First-principles data

| Crystal | System | Method | Remark | Threshold defect concentration (lowering the lattice thermal conductivity at 300 K by 10%) [cm⁻³] | Threshold defect concentration (lowering the lattice thermal conductivity at 300 K by 50%) [cm⁻³] |
|---|---|---|---|---|---|
| alpha-BeO | As_O, neutral defect, S = 1/2, directionally averaged | PBEsol (partly with r2SCAN force constants) + T-matrix and Boltzmann transport | the same calculation in r2SCAN missed its lab check; leaves out scattering by the defect's spin or reorientation; from a small supercell, whose images affect the defect strongly; rough, as an atom is too loosely held to be harmonic | 2.7e+18 | 3.4e+19 |